C (Fd-3m), nearest-neighbor Si_C–V_C pair, charge 0, spin 1, about D3d symmetry, nucleus: C with 3 C at 1.52 to 1.54 Å and 1 Si at 1.99 Å, with the most spin, mean of 6 alike
functional: HSE06 hybrid DFT
smallest-magnitude principal value of the ¹³C hyperfine tensor: 26.7 MHz
intermediate-magnitude principal value of the ¹³C hyperfine tensor: 26.8 MHz
largest-magnitude principal value of the ¹³C hyperfine tensor: 63.5 MHz
core spin-polarisation contribution to the ¹³C Fermi contact term: -13.8 MHz

3C-SiC (F-43m), Cu on Si's site, 3C polytype, charge 0, spin 3/2, about Td symmetry, nucleus: C with 3 Si at 1.86 Å and 1 Cu at 2.01 Å, 2.01 Å from the atom with the most spin, mean of 4 alike
functional: HSE06 hybrid DFT
smallest-magnitude principal value of the ¹³C hyperfine tensor: 9.26 MHz
intermediate-magnitude principal value of the ¹³C hyperfine tensor: 9.26 MHz
largest-magnitude principal value of the ¹³C hyperfine tensor: 44.6 MHz
core spin-polarisation contribution to the ¹³C Fermi contact term: -15.3 MHz